Within DFT (r2SCAN), VReO4 (Cmmm) is found to have a magnetic moment of 0.0 μB/atom. Li8Pb3 (R-3m) was studied in r2SCAN+rVV10, where its magnetic moment equals 0.0 μB/atom. Within hybrid DFT (HSE06), Ca4Nb2O9 (P21/c) is found to have a magnetic moment of 0.0 μB/atom. Within DFT (r2SCAN), rock-salt InP (Fm-3m) is found to have a magnetic moment of 0.0 μB/atom. dicopper trioxide (R-3c) was studied in r2SCAN+U, where its magnetic moment equals 0.0 μB/atom. GaTiTaO6 (Pna21) was studied in DFT (r2SCAN), where its magnetic moment equals 0.0 μB/atom. Within DFT (r2SCAN), Ag3GeS4 (I-42m) is found to have a magnetic moment of 0.0 μB/atom. AgMg2AlTe4 (I-42m) was studied in r2SCANh, where its magnetic moment equals 0.0 μB/atom. Within DFT (r2SCAN), Hg3BeSe4 (I-42m) is found to have a magnetic moment of 0.0 μB/atom. Within r2SCAN+rVV10, HfTaSe4 (C2/m) is found to have a magnetic moment of 0.0 μB/atom. CuZr2S4 (Fd-3m) was studied in r2SCAN+rVV10, where its magnetic moment equals 0.0 μB/atom. Nb3Te4 (P63/m) was studied in DFT (LDA), where its magnetic moment equals 0.0 μB/atom. tetragonal CsN3 (I4/mcm) was studied in r2SCANh, where its magnetic moment equals 0.0 μB/atom. MnCrF5 (C2/c) was studied in hybrid DFT (HSE06), where its magnetic moment equals 0.0 μB/atom. RbBa2Bi2O7 (I4/mmm) was studied in DFT (r2SCAN), where its magnetic moment equals 0.0 μB/atom. IrV3O9 (C2/c) was studied in DFT (r2SCAN), where its magnetic moment equals 0.0 μB/atom. Within DFT (r2SCAN), Sc2CuSi3 (Fmmm) is found to have a magnetic moment of 0.0 μB/atom. BaLa2O4 (Cmce) was studied in hybrid DFT (HSE06), where its magnetic moment equals 0.0 μB/atom. Within r2SCAN+U, Na6Ni3MnSb2O12 (P2) (remark: the magnetic order is undecided) is found to have a magnetic moment of 0.1 μB/atom. Within DFT (r2SCAN), DyZr3Ir2 (Pmc21) (remark: 4f moments left out) is found to have a magnetic moment of 0.0 μB/atom. HoRuSi (Pnma) was studied in DFT (r2SCAN) (remark: 4f moments left out), where its magnetic moment equals 0.0 μB/atom. ZrNbSb (I4/mmm) was studied in DFT (r2SCAN), where its magnetic moment equals 0.0 μB/atom. Within DFT (r2SCAN), CrCo6Ga5 (Cmmm) is found to have a magnetic moment of 0.0 μB/atom. MgPt3 (Pm-3m) was studied in DFT (r2SCAN), where its magnetic moment equals 0.0 μB/atom. Within vdW-DF3-opt2, BaZn2O3 (Cmc21) is found to have a magnetic moment of 0.0 μB/atom. Within DFT (r2SCAN), Pd3P (Pnma) is found to have a magnetic moment of 0.0 μB/atom. Th3Bi2As (C2/m) was studied in r2SCAN+rVV10, where its magnetic moment equals 0.0 μB/atom. Th (Fm-3m) was studied in DFT (r2SCAN), where its magnetic moment equals 0.0 μB/atom. LaBi3Te6 (P21/m) was studied in r2SCAN+rVV10, where its magnetic moment equals 0.0 μB/atom. MgZr(BO3)2 (R-3) was studied in DFT (r2SCAN), where its magnetic moment equals 0.0 μB/atom. Within r2SCAN+U, SrBiMnFeO6 (R3) is found to have a magnetic moment of 0.8 μB/atom. ScB3O6 (Ibam) was studied in DFT (r2SCAN), where its magnetic moment equals 0.0 μB/atom.